{"compound": "Pb-doped, O-deficient anatase TiO2 (1 Pb_Ti + 1 V_O in 12 f.u.)", "system": "energetically most favorable arrangement found, stress-free cell (P1), referred to ideal anatase axes with a ≤ b, mechanically clamped single-domain response at 0 K", "method": "LDA", "remark": "the same calculation in r2SCAN+rVV10 missed its lab check; the anatase cell is partly reconstructed", "mean static permittivity": 33.5, "static permittivity along a": 34.8, "static permittivity along b": 39.8, "static permittivity along c": 25.9}
{"compound": "tetragonal (P42/nmc) Hf0.5Zr0.5O2 doped with 25 at.% Ce (cation basis)", "system": "no applied stress, one SQS realization with cell contents Hf12Zr12Ce8O64", "method": "HSE06", "remark": "not checked against measurements; the tetragonal cell is distorted, and is tetragonal only on average", "calculated band gap (counting any defect levels) [eV]": 3.93}
{"compound": "neutral aqueous hydrolysis of In(OH)F(H2O)–NHIn(OH)2(H2O) (a cluster mimicking InN) at the In–N bond", "system": "hydrolysis in pure water, 3 additional explicit water molecules", "method": "LC-ωPBE-D3(BJ)/SMD//B3LYP-D4", "remark": "this method missed its lab check; the change with temperature is unreliable; the metal has fewer neighbors than in many solids, so may react far more easily than its film; the metal may hold too few waters; ωB97M-V's barriers on metals are below measured ones; forms with a further bridge, which can be much lower, were left out", "log10 of the Eyring rate per bond in s⁻¹ (80 °C, in pure water)": 2.7, "log10 of the Eyring rate per bond in s⁻¹ (160 °C, in pure water)": 4.5}
{"compound": "Al3V", "space_group": "I4/mmm", "system": "randomly placed V vacancies, D022 structure, 6.2 per 100 lattice sites, or 25% of the V sites", "method": "r²SCAN on PBEsol geometries", "density of states at the Fermi level [states/(eV atom)]": 0.30}
{"compound": "TiF3* dissociation into TiF2* and F* on the Si-terminated C49-TiSi2(021) surface (a < c < b)", "method": "rev-vdW-DF2", "remark": "this method puts whole depositions too far uphill; the surface itself rearranges", "reaction energy (each species adsorbed separately) [eV]": 0.23}
{"compound": "gaseous GeF(NH2)3⁺", "system": "doublet, cation of: triaminofluorogermane", "method": "ωB97X-D3(BJ)", "zero-point energy [eV]": 2.177}
{"compound": "a single Cu adatom on Ta(110) with W in a quarter of its top layer", "method": "transition-state theory on r²SCAN+rVV10", "remark": "not checked against measurements; the added element's arrangement is assumed", "rate per path of hopping in the easiest direction (25 °C) [s⁻¹]": 3800, "rate per path of hopping in the easiest direction (100 °C) [s⁻¹]": 210000, "rate per path of hopping in the easiest direction (250 °C) [s⁻¹]": 1.9e+07, "rate per path of hopping in the easiest direction (400 °C) [s⁻¹]": 2.4e+08}
{"compound": "organosilicate glass (SiCOH) with CH2 as a quarter of its bridges (modelled as Si32C16O48H32)", "system": "one CO2 molecule, at one cell's bottleneck, in a ring of 9 Si, 1 C and 8 O atoms, centred 2.24 Å from the nearest atom of the undisturbed glass, closest contact O to H 2.08 Å", "method": "r²SCAN+rVV10", "remark": "the glass is a bond-switching model; a lower path may be missing", "length of the hop over the barrier [Å]": 2.0, "largest net move of an atom of the glass in the hop over the barrier [Å]": 1.5, "barrier of that single hop from its shallower side (at coarser settings) [eV]": 0.28, "barrier of that single hop from its deeper side (at coarser settings) [eV]": 0.75}
{"compound": "one adsorbed Ce atom on an Ag(111) substrate", "method": "transition-state theory on r²SCAN+rVV10", "remark": "this method missed its lab check on barriers; only a scale, as the barrier is under 3 kT", "rate per path of hopping in the easiest direction (25 °C) [s⁻¹]": 4.6e+11, "rate per path of hopping in the easiest direction (100 °C) [s⁻¹]": 5.2e+11, "rate per path of hopping in the easiest direction (250 °C) [s⁻¹]": 6.1e+11, "rate per path of hopping in the easiest direction (400 °C) [s⁻¹]": 6.6e+11}
{"compound": "amorphous InGaZnO4 (a-InGaZnO4)", "system": "Ga atom (bonded to 6 O at 1.90 to 2.15 Å), non-defective cell, melt-quench realization 4", "method": "r²SCAN with semicore states", "remark": "such values missed their lab check; a learned potential made the glass", "quadrupole coupling C_Q of ⁷¹Ga [MHz]": -7.0}
{"compound": "amorphous In-Ga-Zn oxide (In:Ga:Zn = 1:1:4)", "system": "O atom (bonded to 2 In and 2 Zn; 3.20 Å from the defect) at interstitial H (charge -1; as H on metal; nearest metals Zn at 1.6 Å, Zn at 1.9 Å, Zn at 2.6 Å, Zn at 2.8 Å and Zn at 2.9 Å)", "method": "HSE06 on r²SCAN geometries", "remark": "such values missed their lab check; a learned potential made the glass; usually not the lowest form at this charge; includes a lasting rearrangement of the glass", "quadrupole coupling C_Q of ¹⁷O [MHz]": 1.97}
{"compound": "amorphous HfO2 with 6.7 OH/nm²", "system": "reaction OH* + BuPO3H2 → O2P(OH)Bu* + H2O (BuPO3H2 = butylphosphonic acid), simulation cell cross-section 1.19 nm²", "method": "rev-vdW-DF2//r²SCAN+rVV10", "remark": "not checked against measurements; one patch of a glass that a learned potential made", "reaction energy (from the separated reactants to the adsorbed products) [eV]": -1.86, "reaction energy (from the separated reactants to the separated products) [eV]": -1.41, "desorption energy of the gaseous product [eV]": 0.44}
{"compound": "gas-phase dissociative ionization e⁻ + PH2(SMe) → PH2⁺ + SMe + 2 e⁻", "method": "CCSD(T)//ωB97X-D3(BJ)", "remark": "not checked against measurements", "thermochemical threshold energy at 0 K [eV]": 12.47}
{"compound": "SiF3 on Ir(211)", "method": "RPBE//rev-vdW-DF2", "remark": "the same calculation in rev-vdW-DF2 missed its lab check", "formation energy (against HF(g), SiH4(g) and H2(g)) [eV]": -4.38}
{"compound": "ScF3(100) at its fivefold site", "system": "reaction ScBr* + F* + SiBr4(g) → ScBr2* + SiFBr3(g) at a top Sc atom (originally bonded to 5 F), 1.62 nm² cell", "method": "r²SCAN+rVV10", "remark": "not checked against measurements; a state may be metastable", "reaction energy of the ligand's uptake [eV]": -0.53}
{"compound": "P42/nmc tetragonal Hf0.5Zr0.5O2, Ba on 3.12% of cation sites, compensating O vacancies on 1.56% of O sites", "system": "coherent with the (111) plane of the polar phase at 0% biaxial strain, in its own most stable orientation, one SQS supercell (Zr16Hf15BaO63)", "method": "PBEsol", "remark": "not checked against measurements; the tetragonal cell is distorted, and is tetragonal only on average", "mean optical permittivity": 5.35}